amorphous Al2O3 surface at a coverage of 7.2 OH per nm², surface O atom (bonded to 2 Al, and to Zr of the adsorbate; 0.7 Å below the adsorbate-free surface's top heavy atom) beside reacted Zr(NMe2)4 (turned into C8H25N4Zr (with H from the slab, on O)), adsorbate coverage of 0.45 per nm² | HSE06 ΔSCF on r²SCAN+rVV10 geometries (remark: its lab check passed, but had no case like this; one small patch, and a learned potential made the glass; the surface is metastable, as it has a lower form; other products may be lower) | binding energy Eb of the oxygen 1s level with respect to the vacuum level of the surface without adsorbates (calibrated to one measured line) 535.38 eV | XPS chemical shift of O 1s from the substrate component -0.61 eV
hydroxylated hexagonal La2O3(0001), with 10.0 OH per nm², O atom (bonded to H and C, and to La of the surface; donating an H bond to O) of intact adsorbed HCOOH, coverage 0.83 per nm² | HSE06 ΔSCF on r²SCAN+rVV10 geometries (remark: its lab check passed, but had no case like this; one of several forms of this termination; the surface is metastable, as it has a lower form; at best metastable, as a reacted form is lower; a bond of the surface opens; a little less sure, as it converged slowly) | binding energy Eb of the oxygen 1s level with respect to the vacuum level of the surface without adsorbates (calibrated to one measured line) 535.99 eV
bare θ-TaN(0001), ending in Ta, O atom (in CH3O; bonded to C, and to 3 Ta of the surface) of reacted MeOH (split into CH3O (on Ta) and H (on Ta)), adsorbate coverage of 1.12 per nm² | PBEsol ΔSCF on r²SCAN+rVV10 geometries (remark: its lab check passed, but had no case like this; the surface is metastable, as it has a lower form; other products may be lower) | O 1s BE (vs. EF, one-point calibration to experiment) 532.88 eV
hydroxylated m-HfO2(-111) with terminal and bridging OH coverages of 2.3 and 2.3 nm⁻², O atom (in C6H14O3V; bonded to V) of the adsorbed product of the step O-H* + VO(OiPr)3 → O-VO(OiPr)2* + iPrOH, adsorbate coverage of 0.76 per nm² | PBEsol ΔSCF on r²SCAN+rVV10 geometries (remark: its lab check passed, but had no case like this; the product may have lower forms) | binding energy Eb of the oxygen 1s level with respect to the vacuum level of the surface without adsorbates (calibrated to one measured line) 535.71 eV | XPS chemical shift of O 1s from the substrate component 0.36 eV
(0001) face of ruthenium with 25% of its hcp hollows filled by oxygen in a 2×2 superstructure, O atom (bonded to H and Si, and to Ru of the surface; donating an H bond to O) of intact adsorbed SiMe3(OH), adsorbate coverage of 0.99 per nm² | RPBE ΔSCF on r²SCAN+rVV10 geometries (remark: its lab check passed, but had no case like this) | O 1s BE (vs. EF, one-point calibration to experiment) 532.31 eV
hydroxylated (0001) surface of wurtzite ZnO with 5.6 bridging OH groups per nm², surface O atom (bonded to H and Zn, and to Al of the adsorbate; 0.6 Å above the adsorbate-free surface's top heavy atom; one of 2 alike) beside intact adsorbed AlCl3, adsorbate coverage of 0.92 per nm² | HSE06 ΔSCF on r²SCAN+rVV10 geometries (remark: its lab check passed, but had no case like this; the slab has an unscreened polarization field; partly dissociated, with a bond stretched by over 18%; the slab's own field lowers the top's lines by roughly 0.2 eV against the substrate's; at best metastable, as a reacted form is lower; a bond of the surface opens) | binding energy Eb of the oxygen 1s level with respect to the vacuum level of the surface without adsorbates (calibrated to one measured line) 535.28 eV | XPS chemical shift of O 1s from the substrate component 2.16 eV
clean Cu(100), O atom (in OH; bonded to H, and to 4 Cu of the surface; one of 2 alike) of reacted H2O2 (split into 2 × OH (on Cu)), adsorbate coverage of 0.99 per nm² | r²SCAN ΔSCF on r²SCAN+rVV10 geometries (remark: other products may be lower) | O 1s BE (vs. EF, one-point calibration to experiment) 531.41 eV
amorphous InGaZnO4 with 6.9 OH per nm², surface O atom (bonded to Ga, and to W of the adsorbate; 0.2 Å below the adsorbate-free surface's top heavy atom; one of 2 alike) beside the adsorbed product of the step O-H* + O-WF5* → (O)2WF4* + HF (earlier: WF6 binds at O-H and loses F as HF), coverage 0.86 per nm² | PBEsol ΔSCF on r²SCAN+rVV10 geometries (remark: its lab check passed, but had no case like this; one small patch, and a learned potential made the glass; the surface is metastable, as it has a lower form; the product may have lower forms) | binding energy Eb of the oxygen 1s level with respect to the vacuum level of the surface without adsorbates (calibrated to one measured line) 536.59 eV | XPS chemical shift of O 1s from the substrate component 1.95 eV
Ge(100)-(2×1), with one OH and one H on each dimer, and every OH on the same side of the row, surface O atom (bonded to H and Ge, and to Al of the adsorbate; 0.1 Å below the adsorbate-free surface's top heavy atom) beside the adsorbed product of the step O-H* + AlMe2(OiPr) → O-AlMe(OiPr)* + CH4, coverage 0.78 per nm² | HSE06 ΔSCF on r²SCAN+rVV10 geometries (remark: its lab check passed, but had no case like this; the product may have lower forms) | binding energy Eb of the oxygen 1s level with respect to the vacuum level of the surface without adsorbates (calibrated to one measured line) 537.45 eV
hydroxylated monoclinic ZrO2(-111), with 4.5 bridging OH per nm², surface O atom (bonded to 3 Zr, and to Ti of the adsorbate; 0.7 Å below the adsorbate-free surface's top heavy atom) beside intact adsorbed TiCl4, coverage 0.75 per nm² | HSE06 ΔSCF on r²SCAN+rVV10 geometries (remark: its lab check passed, but had no case like this; a bond of the surface opens) | binding energy Eb of the oxygen 1s level with respect to the vacuum level of the surface without adsorbates (calibrated to one measured line) 535.05 eV | XPS chemical shift of O 1s from the substrate component 0.41 eV
CH3/Si(111) (1 ML, atop), O atom (in N2O; bonded to N, and to Si of the surface) of reacted N2O (turned into CH3N2O (with CH3 from the slab, on Si)), adsorbate coverage of 0.87 per nm² | PBEsol ΔSCF on r²SCAN+rVV10 geometries (remark: other products may be lower) | binding energy Eb of the oxygen 1s level with respect to the vacuum level of the surface without adsorbates (calibrated to one measured line) 536.15 eV
bare anatase TiO2(101), O atom (bonded to H and C; donating an H bond to O) of intact adsorbed hexafluoroacetylacetone (enol), coverage 0.86 per nm² | HSE06 ΔSCF on r²SCAN+rVV10 geometries (remark: its lab check passed, but had no case like this; at best metastable, as a reacted form is lower) | binding energy Eb of the oxygen 1s level with respect to the vacuum level of the surface without adsorbates (calibrated to one measured line) 538.35 eV | XPS chemical shift of O 1s from the substrate component 2.70 eV
p(2×1)-O/W(110) (0.5 ML, threefold hollow), surface O atom (bonded to 3 W, and to Si of the adsorbate; 0.3 Å above the adsorbate-free surface's top heavy atom) beside the adsorbed product of the step SiMe3(NMe2) → SiMe3* + NMe2*, adsorbate coverage of 0.88 per nm² | r²SCAN ΔSCF on r²SCAN+rVV10 geometries (remark: its lab check passed, but had no case like this; the product may have lower forms) | O 1s BE (vs. EF, one-point calibration to experiment) 531.73 eV
α-cristobalite SiO2(101) with 4.9 single silanols per nm², surface O atom (bonded to Si, and to In of the adsorbate; 0.4 Å below the adsorbate-free surface's top heavy atom) beside the adsorbed product of the step O-InCl2* + Sb(SiMe3)3 → O-InCl(Sb(SiMe3)2)* + SiMe3Cl (earlier: InCl3 monomer binds at O-H and loses Cl as HCl), coverage 0.61 per nm² | r²SCAN ΔSCF on r²SCAN+rVV10 geometries (remark: its lab check passed, but had no case like this; the product may have lower forms; less sure, as electrons probably drifted into a level that the hole pulls down) | binding energy Eb of the oxygen 1s level with respect to the vacuum level of the surface without adsorbates (calibrated to one measured line) 536.04 eV | XPS chemical shift of O 1s from the substrate component -1.93 eV | final-state contribution to the O 1s core-level shift relative to the substrate peak -0.88 eV
pristine β-Ga2O3(010), O atom (bonded to C, and to 2 Ga of the surface) of intact adsorbed acetic acid, adsorbate coverage of 0.73 per nm² | HSE06 ΔSCF on r²SCAN+rVV10 geometries (remark: its lab check passed, but had no case like this; the surface is metastable, as it has a lower form; at best metastable, as a reacted form is lower; a bond of the surface opens) | binding energy Eb of the oxygen 1s level with respect to the vacuum level of the surface without adsorbates (calibrated to one measured line) 537.28 eV | XPS chemical shift of O 1s from the substrate component 0.99 eV
bare Rh(111), O atom (in Cl3MoO; bonded to Mo) of the adsorbed product of the step MoOCl4 → MoOCl3* + Cl*, coverage 1.01 per nm² | RPBE ΔSCF on r²SCAN+rVV10 geometries (remark: its lab check passed, but had no case like this; the product may have lower forms) | O 1s BE (vs. EF, one-point calibration to experiment) 529.86 eV
hydroxylated bixbyite In2O3(111), with 3.4 bridging OH per nm², O atom (in CHO2; bonded to C, and to In of the surface; one of 2 alike) of the adsorbed product of the step OH* + HCOOH → O2CH* + H2O, coverage 0.56 per nm² | HSE06 ΔSCF on r²SCAN+rVV10 geometries (remark: the product may have lower forms) | binding energy Eb of the oxygen 1s level with respect to the vacuum level of the surface without adsorbates (calibrated to one measured line) 536.34 eV | XPS chemical shift of O 1s from the substrate component 2.52 eV
clean Al(111), O atom (bonded to H and C, and to Al of the surface) of intact adsorbed hexafluoroacetylacetone (enol), adsorbate coverage of 0.91 per nm² | RPBE ΔSCF on r²SCAN+rVV10 geometries (remark: its lab check passed, but had no case like this) | O 1s BE (vs. EF, one-point calibration to experiment) 533.73 eV
clean Mo(110), O atom (bonded to P, and to 2 Mo of the surface) of intact adsorbed BuPO3H2, adsorbate coverage of 0.65 per nm² | PBEsol ΔSCF on r²SCAN+rVV10 geometries (remark: its lab check passed, but had no case like this) | O 1s BE (vs. EF, one-point calibration to experiment) 532.45 eV